Crystal & System & Theory & Remark & Result \\
\hline
on Ru(10$\bar{1}$5), the step BH$_{2}$OC(CH$_{3}$)(CHC(CH$_{3}$)(O))(a) → acac(a) + BH$_{2}$(a) & acac: acetylacetonate & RPBE//rev-vdW-DF2 & - & barrier height from the adsorbed reactant to the transition state 0.55 eV; E$_{TS}$ relative to the gas-phase reactant -0.55 eV \\
amorphous multicomponent oxide with In, Ga and Zn cations in a mole ratio of 1:1:4 & Zn atom (bonded to 3 O and 1 H; to 4 O without the defect; 1.75 Å from the defect) at an O vacancy holding one H (charge +1; as H on metal; the missing O was bonded to 1 Ga and 3 Zn; nearest metals Ga at 1.7 Å, Zn at 1.9 Å, Zn at 2.5 Å, Zn at 2.6 Å and Zn at 3.2 Å) & DFT (r2SCAN) & not checked against measurements; a learned potential made the glass; includes a lasting rearrangement of the glass; without the cell's charged background, about 0.2 eV higher per unit of positive charge; with the core hole its sign may differ & initial-state Zn 1s core-level shift (CLS) from the mean Zn binding energy in the defect-free film 0.67 eV; initial-state ΔBE(Zn 1s) vs. the same atom without the defect 0.72 eV \\